formula; space group; method; result
CaSc3Ag4; No. 123; r2SCAN meta-GGA; "colour CIELAB (L*) 72; colour CIELAB (a*) 3; colour CIELAB (b*) 8; colour CIELAB (C*) 9"
Nb3SI3Br4; No. 156; r2SCAN+rVV10; formation energy -1.01 eV per atom